DFT results

compound; space group; theory; remark; energy of mixing from Li2RhGa and Li2RhAl in the F-43m structure [meV/atom]
Li4Rh2AlGa; P-4m2, no. 115; WC; doubtful: it includes the strain energy of another functional's geometry; -1.179